Computed values

| crystal | space group | theory | nearest neighbours (Cu–Cu) [Å] | nearest neighbours (Pd–Cu) [Å] | nearest neighbours (Cu–Ag) [Å] |
|---|---|---|---|---|---|
| Pd3Cu2Ag2 | C2/m, no. 12 | r²SCAN | 2.50 | 2.61 | 2.67 |